{"compound": "indium zinc oxide (amorphous, 5 In per 1 Zn)", "system": "In atom (bonded to 5 O; 3.31 Å from the defect) at interstitial H (charge -1; as H on metal; nearest metals Zn at 1.7 Å, In at 2.0 Å, Zn at 2.5 Å, Zn at 3.2 Å and In at 3.3 Å)", "method": "HSE06 on r2SCAN geometries", "remark": "such values missed their lab check, which had only other elements; a learned potential made the glass; usually not the lowest form at this charge", "quadrupole coupling C_Q of ¹¹⁵In [MHz]": 116}